Computed values

| Crystal | System | Functional | Remark | Electron affinity χ [eV] |
|---|---|---|---|---|
| ordered WSe1.5S0.5 | atomically thin sheet, +1.2% in-plane biaxial strain | GGA-PBE | doubtful | 3.7 |
| ordered PbS0.5Se0.5 | atomically thin sheet | GGA-PBE | - | 2.9 |
| WMoSe3Te | sheet | HSE06@PBE | doubtful | 3.7 |
| SnGeSSe | atomically thin sheet, +4% in-plane biaxial strain | LAK | doubtful | 3.4 |
| Sb2Te3 | atomically thin sheet, -2% in-plane biaxial strain | HSE06@PBE | - | 3.8 |
| MgSnO2 | atomically thin sheet, -1% in-plane biaxial strain | GGA-PBE | - | 2.9 |
| GeSe | atomically thin sheet, +3% in-plane biaxial strain | GGA-PBE | - | 3.9 |
| BiSrTe2F | atomically thin sheet | GGA-PBEsol | - | 4.4 |
| SnSSe | atomically thin sheet, -0.75% in-plane uniaxial strain perpendicular to the shortest lattice vector | r2SCAN meta-GGA | doubtful | 5.5 |
| AsSbSeTe2 | atomically thin sheet | GGA-PBE | - | 4.3 |
| HgI2 | atomically thin sheet | GGA-PBE | - | 4.4 |
| BAs | atomically thin sheet | HSE06@PBE | - | 3.9 |
| HfSSe | atomically thin sheet | r2SCAN meta-GGA | doubtful | 4.9 |
| ordered GeS0.5Se0.5 | atomically thin sheet, +1% in-plane biaxial strain | GGA-PBEsol | - | 3.4 |
| SnO2 | sheet, +2% uniaxial strain in its plane, at right angles to a shortest lattice vector, other dimensions held | GGA-PBEsol | - | 5.6 |
| BiSbS3 | atomically thin sheet, +1.6% in-plane biaxial strain | GGA-PBE | doubtful | 5.4 |
| ordered W0.5Mo0.5O3 | atomically thin sheet | HSEsol | doubtful | 8.7 |
| Ni2CdCl6 | atomically thin sheet | HSE06 hybrid DFT | - | 3.9 |
| PtSnSe4 | atomically thin sheet | DFT-LDA | - | 4.9 |
| ordered SnS0.5Se0.5 | atomically thin sheet | GGA-PBEsol | - | 3.4 |
| GaSe | atomically thin sheet, using the GaTe cell parameters | DFT-LDA | - | 4.6 |
| Ge2SiP3 | sheet, +3% biaxial strain in its plane | HSE06@PBE | - | 4.0 |
| TiSn2S3Se3 | sheet | HSEsol | doubtful | 5.8 |
| SnSb2Te4 | atomically thin sheet, +0.75% in-plane biaxial strain | DFT-LDA | - | 4.6 |